Formula; Symmetry; System; Theory; Remark; Result
GeSb2Te4; -; 2D sheet, two layers, turned 180°, Te over Sb; DFT-LDA; doubtful; workfunction 4.23 eV
SnZrSe2S2; Cm; 1 + 1 superlattice; r2SCAN+rVV10; doubtful: it includes the strain energy of another functional's geometry; heat of formation -1.06 eV/atom
MoSSe; -; 2D sheet; HSEsol; doubtful; ionisation energy 5.77 eV
SnSSe; -; sheet, two layers, parallel, Se over Sn; PBE0@PBE; -; calculated Eg 2.03 eV
MgTlH3; Pm-3m; -; DFT (PBE); -; "unit-cell parameter a 4.039 angstrom; mass per unit volume 5.840 g/cm3; mean nearest-neighbor separation 2.187 angstrom; mean interatomic distance between thallium and its 12 nearest neighbouring atoms 2.856 angstrom"
CdCl2; -; 2D sheet, two layers, parallel, Cl over a deeper Cl; HSE06 hybrid DFT; -; E_vac − E_CBM 3.77 eV
ordered Mo0.5W0.5Re3; P-6m2; 2 + 2 superlattice; DFT-LDA; doubtful: it includes the strain energy of another functional's geometry; heat of formation 0.14 eV/atom
ordered Sr0.5Ca0.5CoO2; P4/mmm; 1 + 1 superlattice; WC; -; magnetic moment 0.52 μ_B/atom
ordered HfTa0.5Nb0.5CN; R3m; 1 + 1 superlattice; PET-OMat-S (machine-learned potential); -; volume 11.6 A^3/atom
Sn2LaKO6; P4/mmm; -; MACE-MPA-0+D3(BJ) (machine-learned potential); -; heat of formation -2.39 eV/atom
WSe2; -; 2D sheet, two layers, parallel, Se over W; r2SCAN+rVV10; doubtful; E_vac − E_CBM 3.78 eV
SnSi2; I41/amd; -; PET-OMat-S (machine-learned potential); -; bulk elastic modulus 63 GPa
Sb4S2TeSeI4; Pm; 2 + 2 superlattice; PBE+D3(BJ); -; "mass per unit volume 5.691 g/cm3; mean nearest-neighbor separation 2.792 angstrom; unit-cell parameter a 8.649 angstrom; unit-cell parameter b 4.110 angstrom; unit-cell parameter c 20.77 angstrom; cell angle beta (conventional cell) 90.04 degrees"
ordered In0.5Ga0.5S; -; 2D sheet; HSE06+D3(BJ); doubtful; ionisation energy 6.74 eV
TaSe2; -; 2D sheet; PBE+D3(BJ); -; heat of formation -0.68 eV/atom
TiVO4; Cmmm; 1 + 1 superlattice; DFT (PBEsol); -; heat of formation -2.77 eV/atom